Al3RuSn2Zr3 (P-62m, #189) by DFT (PBEsol) -> compression modulus 114 GPa
BGa3P4 (P-4m2, #115) by MACE-MPA-0 (machine-learned potential) -> G_Hill 43.61 GPa, Hill-averaged Young's modulus 112.2 GPa, elastic tensor component C11 144.9 GPa, elastic tensor component C12 38.64 GPa, elastic tensor component C13 71.37 GPa, elastic tensor component C33 142.2 GPa
Zr4GaO2S (P-6m2) by DFT (PBEsol) (remark: without LO-TO splitting) -> highest Γ-point phonon frequency 428 1/cm
H4PtSr2 (I4/mmm, #139), (001) in-plane biaxial strain of -1% by DFT (PBEsol) (remark: without LO-TO splitting) -> highest Γ-point phonon frequency 1992 1/cm
tetradymite-type Bi2SeTe2 (R-3m, #166), +3% uniaxial strain parallel to [1-100] by EV93 -> calculated minimum direct band gap 0.444 eV [experiment: unstrained Bi2SeTe2 (R-3m): band gap = 0.29 eV (maximum of Bi2Te3-Bi2Se3 alloy series, near this composition)]
HfS10Sn4 (C2/m, #12) by GW (G₀W₀@r2SCAN) -> calculated E_gap 1.96 eV
NbReSeTe3 (P3m1, #156) by rVV10 -> spin polarisation in the vicinity of the Fermi level 5.75 %, G_Hill 18.56 GPa, Hill-averaged Young's modulus 48.18 GPa, elastic tensor component C11 84.27 GPa, elastic tensor component C12 48.41 GPa, elastic tensor component C13 10.68 GPa
Cd5HgS3Se3 (P3m1, #156) by r2SCAN+D3(BJ) -> formation energy -0.67 eV/atom